Simulation summary

Formula, Theory, Remark, Diffusion barrier of the S_RhV_Rh pair along [1-10] [eV], Diffusion barrier of the S_RhV_Rh pair along [33-2] [eV], S interstitial(cy) migration barrier along [1-10] [eV], S interstitial(cy) migration barrier along [33-2] [eV]
diffusion of S along the Σ11 (113)[1-10] symmetric tilt GB in fcc Rh, r2SCAN meta-GGA, this method missed its lab check, 1.28, 1.60, 1.80, 2.14